Within DD-PBE0 on HSE06 geometries, Co at the Ti position in anatase titania (charge -1, spin 2, about Cs symmetry, nucleus: Ti with 6 O at 1.92 to 1.99 Å, 3.7 Å from the atom with the most spin) (remark: not checked against measurements) is found to have a nuclear quadrupole coupling constant CQ of ⁴⁷Ti of -2.95 MHz.
Co at the Ti position in antiferrodistortive strontium titanium oxide (charge +1, spin 1, about C1 symmetry, nucleus: Ti with 6 O at 1.84 to 2.11 Å, 3.96 Å from the atom with the most spin) was studied in PBEsol on HSE06 geometries (remark: not checked against measurements; a lower, rearranged state exists; some of the distortion may be the host's own), where its nuclear quadrupole coupling constant CQ of ⁴⁷Ti equals 13.7 MHz.